| compound | space group | system | functional | remark | result |
|---|---|---|---|---|---|
| the reaction Ir(EtCp)(cod)* → Ir(cyclo[CCH2CH2CHCHCH2CH2CH])(EtCp)* + H* on Ir(111) precovered with 5.6 NH per nm² | - | 1.61 nm² cell, cod: 1,5-cyclooctadiene | harmonic transition-state theory on RPBE//rev-vdW-DF2 | the layer has a lower arrangement that the search missed; the layer rearranges into a higher form than its reference, and a lower one may exist; the search may have missed a lower arrangement of the layer; may be too fast, as any rise to the separated fragments isn't counted; the reactant is unbound in this method, so this means little | log10 of the forward rate constant in s⁻¹ (200 °C) -6.3; log10 of the forward rate constant in s⁻¹ (300 °C) -2.9; log10 of the forward rate constant in s⁻¹ (400 °C) -0.5 |
| V_O near the a-SiO2/a-InGaZnO4 interface, model 2 | - | 4.4 Å into the amorphous SiO2 from interface 1, at a site bonded to 2 Si | HSE06 | one site in one model; a metastable level; this method missed its lab check; includes rebonding | mass-weighted displacement ΔQ between the charge states (+1/0) 9.4 amu^½ Å |
| rhombohedral indium gallium zinc oxide (ZnInGaO4) | R3m, rhombohedral | Fe interstitial (Fe_{i}), ordered model, charge +3, 5 unpaired electrons | HSE06 | - | distance from Fe to O (the 5th to 6th nearest O) 2.28 Å; stretching force constant between Fe and O (the 5th to 6th nearest O) -1.5 eV/Å²; distance from Fe to Zn (the 3 nearest Zn) 2.46 Å; stretching force constant between Fe and Zn (the 3 nearest Zn) 6.6 eV/Å² |
| Br atom transfer from adsorbed SiBr3CH3 to the Si-terminated (112) surface of tetragonal WSi2, leaving SiBr2CH3* | - | - | RPBE//rev-vdW-DF2 | not checked against measurements | reaction energy (each species adsorbed separately) -1.41 eV |
| surface step AlH3(N(CH3)3)* → AlH3* + N(CH3)3* on the Al/Ni-terminated NiAl(110) surface | - | - | r²SCAN+rVV10//rev-vdW-DF2 | the same calculation in rev-vdW-DF2 missed its lab check; only an estimate, as no saddle converged | activation barrier from the adsorbed reactant 0.92 eV; energy of the transition state relative to the gas-phase reactant -1.43 eV |
| Al(N(CH3)2)F2 adsorbed on Al-terminated γ-TiAl(110) | - | - | rev-vdW-DF2 | - | shortest bond from adsorbate Al to surface Al 2.77 Å; shortest bond from adsorbate Al to surface Ti 2.80 Å; shortest bond from adsorbate N to surface Al 2.01 Å; shortest bond from adsorbate F to surface Al 1.89 Å; Al-N bond length within the adsorbate 1.97 Å; C-N bond length within the adsorbate 1.48 Å |
| an isolated pair of neutral H and Sb atoms | - | lowest electronic state found | scalar-relativistic r²SCAN | - | highest occupied orbital energy (0.6 Å apart) -6.07 eV; highest occupied orbital energy (0.7 Å apart) -6.27 eV; highest occupied orbital energy (0.8 Å apart) -6.22 eV; highest occupied orbital energy (0.9 Å apart) -6.07 eV; highest occupied orbital energy (1 Å apart) -5.95 eV; highest occupied orbital energy (1.1 Å apart) -5.88 eV |
| lanthanum-doped Hf0.5Zr0.5O2 in the polar Pca2_1 phase, La on 6.25% of cation sites with compensating V_O on 1.56% of O sites | - | clamped to the polar phase's (111) plane at -1% biaxial strain, in its own lowest orientation, one quasi-random Hf15Zr15La2O63 cell | r²SCAN+rVV10 | - | volume per cation site 33.83 Å³; mean in-plane stress (positive if tensile) -3.5 GPa |
| zinc-blende boron arsenide | - | Sb incorporated on the As sublattice (Sb_{As}), neutral, 1e20 defects/cm³ | r²SCAN + T-matrix and Boltzmann transport | this method missed its lab check | lattice thermal conductivity at 300 K (with only the defect's mass change) 223 W/(m K); lattice thermal conductivity at 300 K (with only the defect's force-constant change) 709 W/(m K) |
| gaseous GeH(NMe2) | - | name: (dimethylamido)hydridogermanium | B2GP-PLYP-D3(BJ)//ωB97X-D3(BJ) | not checked against measurements | vertical ionization energy 8.61 eV; adiabatic ionization energy 8.23 eV; adiabatic electron affinity 0.19 eV; anion vertical detachment energy 0.45 eV |
| Si dangling bond (backed by three N) with P in place of the Si near the interface of Si3N4 on the polar faces of GaN | - | 1.0 Å into the amorphous Si3N4 from interface 2, the N face, (000-1), of GaN against Si3N4 | HISS | one site in one model; one charge is only metastable; the glass itself may hold the carrier; the same calculation in HSE06 missed its lab check | transition level above valence band of GaN (-1/-2) 4.49 eV |
| the reaction Al(CH3)3F* → Al(CH3)3* + F* on Al-terminated Al3Ti(110) | - | - | rev-vdW-DF2 | this method missed its lab check | activation barrier from the adsorbed reactant 0.75 eV |